Simulation summary

the gas-phase dissociation FeOF⁺ → FeO + F⁺ by ωB97M-V//ωB97X-D3(BJ) (remark: not checked against measurements; the double hybrid and the other functionals disagree; a ground state's spin is unsure) -> energy of dissociation at 0 K 11.53 eV
gas-phase dissociation Rh(iPr-amd)(CO)2⁺ → Rh(CO)2 + iPr-amd⁺ (rearranged), iPr-amd: N,N'-diisopropylacetamidinato by ωB97M-V//ωB97X-D3(BJ) (remark: not checked against measurements) -> energy of dissociation at 0 K 2.43 eV
gas-phase dissociation C4F10⁻ (much stretched) → n-C3F7 + CF3⁻, parent molecule: decafluorobutane by ωB97M-V//ωB97X-D3(BJ) (remark: not checked against measurements) -> energy of dissociation at 0 K 2.12 eV
gas-phase dissociation MeCN⁺ → CN + CH3⁺, parent molecule: acetonitrile by ωB97M-V//ωB97X-D3(BJ) (remark: not checked against measurements) -> energy of dissociation at 0 K 3.41 eV
gas-phase dissociation WOCl4(OMe2)⁻ → WOCl3(OMe2) + Cl⁻ by ωB97M-V//ωB97X-D3(BJ) (remark: not checked against measurements) -> energy of dissociation at 0 K 2.38 eV
the gas-phase dissociation SbOF2⁺ → SbOF + F⁺ by ωB97M-V//ωB97X-D3(BJ) (remark: not checked against measurements; a ground state's spin is unsure) -> energy of dissociation at 0 K 9.38 eV
gas-phase dissociation Sc(vinyl)Cl2⁺ (rearranged) → Sc(vinyl)Cl + Cl⁺ by ωB97M-V//ωB97X-D3(BJ) (remark: not checked against measurements) -> energy of dissociation at 0 K 9.12 eV
gas-phase dissociation MoCp(CO)2(NO)⁻ → MoCp(CO)(NO)⁻ + CO by ωB97M-V//ωB97X-D3(BJ) (remark: not checked against measurements) -> energy of dissociation at 0 K 1.36 eV